| Formula | Symmetry | System | Functional | Distance from Ga to its farthest first-shell neighbor [Å] | out-of-plane strain ε_⊥ for the (001) orientation [%] |
|---|---|---|---|---|---|
| Ba2InGaO5 | Cm | (001) in-plane biaxial strain of +1% | r2SCAN meta-GGA | 2.152 | -1.186 |